## monoclinic Li₂Ba₂ZrSe₃S₂ in C2/m, monoclinic
BEEF-vdW results
average electron effective mass: 0.63 m₀

## trigonal Be₃Hg₂ZnS₆ in P3m1, trigonal
MS0 results
average electron effective mass: 0.28 m₀

## orthorhombic InAl₄As₄Sb in Imm2, orthorhombic
r²SCAN results
average electron effective mass: 0.19 m₀

## orthorhombic Na₂SnBr₄ in Cmmm, orthorhombic
MS1 results
average electron effective mass: 0.61 m₀

## monoclinic Sn₂SSeTe₂ in C2, monoclinic
vdW-DF3-opt1 results
average electron effective mass: 0.08 m₀

## hexagonal AsTeCl in P6₃mc, hexagonal
rev-vdW-DF2 results
average electron effective mass: 0.20 m₀

## Au2MgSiO4 in C2/m
PBEsol+D3(BJ) results
remark: doubtful: the gap is so narrow that the bands may be inverted
average electron effective mass: 0.29 m₀

## trigonal Mg₂Cd₃HgSe₆ in P3m1, trigonal
GGA-PBEsol results
average electron effective mass: 0.06 m₀

## K3HF2 in P-3m1
LAK results
average electron effective mass: 0.55 m₀

## monoclinic Mg₃Zn₂CdCl₆ in C2/m, monoclinic
GGA-PBEsol results
remark: doubtful: it relaxed to a cell whose proportions differ from the given one's by over 8%
average electron effective mass: 0.14 m₀

## tetragonal Ba₂LaO₃F in P4/nmm, tetragonal
r2SCAN+D3(BJ)-ATM results
average electron effective mass: 0.76 m₀

## trigonal Ca₃Se₂Te in P3̄m1, trigonal
WC results
average electron effective mass: 0.38 m₀

## SbNSe in P21/c
HSE06+D3(BJ) results
remark: doubtful: the cell isn't fully relaxed
average electron effective mass: 0.67 m₀

## tetragonal HgInAlTe₄ in I4̄, tetragonal
HISS+SOC results
average electron effective mass: 0.15 m₀

## orthorhombic HgZn₄Se₄Te in Imm2, orthorhombic
PBEsol+D3(BJ) results
average electron effective mass: 0.07 m₀

## GaB2P3 in P3m1
HLE16 results
average electron effective mass: 0.38 m₀

## tetragonal CuScGeS₄ in I4̄, tetragonal
GGA-PBEsol results
average electron effective mass: 1.15 m₀

## tetragonal MgGa₂GeN₄ in I4̄2m, tetragonal
TM results
average electron effective mass: 0.19 m₀

## rhombohedral CaZnAsH in R3̄m, rhombohedral
r²SCAN results
average electron effective mass: 0.47 m₀

## cubic Zr₃GeO₈ in P4̄3m, cubic
r²SCAN results
average electron effective mass: 2.33 m₀

## trigonal RbBaSbCl₆ in P312, trigonal
MS-B86bl results
average electron effective mass: 1.98 m₀

## monoclinic ScGa₂Cu₃O₆ in C2/m, monoclinic
GGA-PBEsol results
remark: doubtful: it relaxed to a cell whose proportions differ from the given one's by over 8%
average electron effective mass: 0.57 m₀

## orthorhombic ScInCaSe₃ in Cmcm, orthorhombic
HSE results
average electron effective mass: 0.58 m₀

## rhombohedral Ga₄AlP₃As₂ in R3m, rhombohedral
rMGGAC results
average electron effective mass: 0.37 m₀

## monoclinic BaCa₂I₄Br₂ in C2, monoclinic
TASK results
remark: doubtful
average electron effective mass: 1.00 m₀

## tetragonal CaS₂ in I4/mcm, tetragonal
LDA results
average electron effective mass: 0.59 m₀

## trigonal CsPbAlCl₆ in P312, trigonal
mBJ results
remark: doubtful
average electron effective mass: 2.06 m₀

## Cd6ZnS7 in R3m
r²SCAN results
average electron effective mass: 0.16 m₀

## CaAl2S4 in I422
GGA-PBEsol results
average electron effective mass: 0.48 m₀

## orthorhombic Cu₂ZnI₂Cl₂ in Cmm2, orthorhombic
GFN1-xTB (tight binding) results
average electron effective mass: 0.29 m₀

## tetragonal AuAlSnS₄ in I4̄, tetragonal
GGA-PBEsol results
average electron effective mass: 0.19 m₀

## monoclinic Y₂BiSbTe₆ in Pm, monoclinic
LDA results
remark: doubtful
average electron effective mass: 0.52 m₀